First-principles data

alpha-aluminium oxide (space group R-3c, #167), Ge incorporated on the Al sublattice, charge 0, spin 1/2, about C3 symmetry, nucleus: Al with 6 O at 1.85 to 1.97 Å, 3.59 Å from the atom with the most spin, mean of 3 alike by HSE06 (remark: this charge is never the stable one; the isotropic part lacks core polarization) → smallest-magnitude principal value of the ²⁷Al hyperfine tensor 4.77 MHz, intermediate-magnitude principal value of the ²⁷Al hyperfine tensor 5.18 MHz, largest-magnitude principal value of the ²⁷Al hyperfine tensor 6.67 MHz